Al2As3Ga [P3m1], biaxially strained by +2% in the (10-10) plane
functional: r2SCAN
theoretical band gap: 1.3 eV

Hg3Te4Zn [Amm2]
functional: HSE06
theoretical band gap: 0.5 eV

AuPt2 [Fd-3m]
functional: HSE06
theoretical band gap: 0.0 eV

IrLaP [P63/mmc]
functional: r2SCAN
theoretical band gap: 0.0 eV
experimental value: IrLaP (I41md): band gap 0 eV (a metal, no gap)